chalcopyrite ZnSnAs2 [I-42d], (100) surface
functional: r²SCAN+rVV10
surface energy per unit area: 0.84 J m⁻²

MoFeBi2O7 [Cc, No. 9], (22-1)-oriented surface
functional: r²SCAN+rVV10
surface energy per unit area: 0.78 J m⁻²